crystal	symmetry	case	theory	result
HfTi2Al4	I4/mmm	In substituting for Al, 1 in 16	rev-vdW-DF2	near-Fermi-level density of states (DOS, window half-width ≈ 0.4 eV) 0.742 states/eV per atom
orthorhombic FeSi2	-	Rh dopant on a Fe site (site 2 of 2), 1 out of 8	DFT-PBEsol	net μ_spin per cell 0.998 Bohr magnetons; largest single-site spin moment (m_max) 0.235 Bohr magnetons